Sn2CuAu (P-3m1), (11-20) surface plane, t_film = 4.3 Å | PBE | D(E) averaged from about 0.2 eV below to about 0.2 eV above EF 0.502 states/eV per atom
MoW2 (I4/mmm), (0 0 1) surface plane, t_film = 4.7 Å | PBEsol | D(E) averaged from about 0.2 eV below to about 0.2 eV above EF 2.025 states/eV per atom
Ni2GeSi (P21/m), (010) surface, 8.4 Å film | LDA | D(E) averaged from about 0.2 eV below to about 0.2 eV above EF 0.446 states/eV per atom
TaTiSi4 (Amm2), (0 1 0) surface plane, t_film = 5.3 Å | BLYP | D(E) averaged from about 0.2 eV below to about 0.2 eV above EF 0.631 states/eV per atom